Simulation summary

Compound; Space group; Functional; Remark; Energy of mixing from Sn and Si in the I41/amd structure [meV/atom]
SnSi3; P-4m2; PBE; doubtful: it includes the strain energy of another functional's geometry; 216.2